DFT results

[r2SCAN+D3(BJ)] ZrPtSe4 (space group P2/m): energy of formation = -0.91 eV per atom